When S trapped at a vacancy of C in titanium(IV) carbide (space group #225) is calculated with PBEsol on rescaled r2SCAN geometries (remark: not checked against measurements; the lowest interstitial has a host atom off its site, which may take a high barrier to reach; in the undisturbed crystal it would dissolve less, bind to vacancies much more strongly and perhaps move faster), the common logarithm of the vacancy content per matrix atom that puts half of the S in S–vacancy complexes at 100 °C is -49.1, the common logarithm of the vacancy content per matrix atom that puts half of the S in S–vacancy complexes at 400 °C is -26.7 and the common logarithm of the vacancy content per matrix atom that puts half of the S in S–vacancy complexes at 800 °C is -16.3.

We ran r2SCAN on S trapped at a vacancy of Ti in titanium trialuminide (space group #139) (remark: not checked against measurements) and found that its common logarithm of the vacancy content per matrix atom that puts half of the S in S–vacancy complexes at 100 °C is -36.7, its common logarithm of the vacancy content per matrix atom that puts half of the S in S–vacancy complexes at 400 °C is -21.0 and its common logarithm of the vacancy content per matrix atom that puts half of the S in S–vacancy complexes at 800 °C is -13.7.

We ran r2SCAN+rVV10 on rescaled r2SCAN geometries on S trapped at a vacancy of Al in Al<sub>3</sub>Ni<sub>2</sub> (space group #164) (the lowest of the inequivalent Al sites) (remark: not checked against measurements; the lowest interstitial has a host atom off its site, which may take a high barrier to reach; in the undisturbed crystal it would dissolve less, bind to vacancies more strongly and perhaps move faster; includes the vacancy's move to another kind of site) and found that its common logarithm of the vacancy content per matrix atom that puts half of the S in S–vacancy complexes at 100 °C is -41.6, its common logarithm of the vacancy content per matrix atom that puts half of the S in S–vacancy complexes at 400 °C is -23.3 and its common logarithm of the vacancy content per matrix atom that puts half of the S in S–vacancy complexes at 800 °C is -14.8.

We ran PBEsol on rescaled r2SCAN geometries on S trapped at a vacancy of Ti in TiSi (space group Pnma) (remark: not checked against measurements) and found that its common logarithm of the vacancy content per matrix atom that puts half of the S in S–vacancy complexes at 100 °C is -40.9, its common logarithm of the vacancy content per matrix atom that puts half of the S in S–vacancy complexes at 400 °C is -22.9 and its common logarithm of the vacancy content per matrix atom that puts half of the S in S–vacancy complexes at 800 °C is -14.6.